First-principles data

tetragonal La4ScTe5 in I4/mmm, #139 / r²SCAN+rVV10 / nearest-neighbour bond length d(Sc–Te) 2.91 Å / nearest-neighbour bond length d(La–Te) 3.20 Å